{"formula": "tetragonal TiFeBa₂O₆", "sg": "I4/mmm", "xc": "r2SCAN meta-GGA", "calculated band gap [eV]": 1.03}
{"formula": "rhombohedral Fe₂MnCoO₆", "sg": "R3", "xc": "r2SCAN+U", "calculated band gap [eV]": 1.36}
{"formula": "rhombohedral samarium aluminate", "xc": "DFT (PBE)", "remark": "4f levels left out", "calculated band gap [eV]": 4.72}
{"formula": "monoclinic HgCuSCl", "sg": "P2/m", "xc": "HSE06 hybrid DFT", "calculated band gap [eV]": 1.64, "expt.": "HgCuSCl (orthorhombic): band gap 1.52 eV (298 K)"}
{"formula": "KMnCr2S5", "sg": "C2/m", "xc": "r2SCAN meta-GGA", "calculated band gap [eV]": 0.00}
{"formula": "Rb2PtTe", "sg": "Cmcm", "xc": "HSE06 hybrid DFT", "calculated band gap [eV]": 1.41}
{"formula": "tetragonal ordered Cs₁.₄Rb₀.₆Se", "sg": "I-4m2", "xc": "DFT (PBE)", "calculated band gap [eV]": 1.73}
{"formula": "monoclinic CuCsBr₂", "sg": "C2/c", "xc": "r2SCAN+rVV10", "calculated band gap [eV]": 2.40}
{"formula": "monoclinic SrCaC₂O₆", "sg": "P2₁", "xc": "HSE06 hybrid DFT", "calculated band gap [eV]": 7.06}
{"formula": "monoclinic Mn₂O₄H", "sg": "Pm", "xc": "r2SCAN+U", "calculated band gap [eV]": 1.56}
{"formula": "Rb2HfOF4", "sg": "C2/m", "xc": "DD-r2SCANH with spin-orbit coupling", "calculated band gap [eV]": 9.43}
{"formula": "monoclinic RbMnO₄Te", "sg": "C2/m", "xc": "r2SCAN+U", "calculated band gap [eV]": 2.52}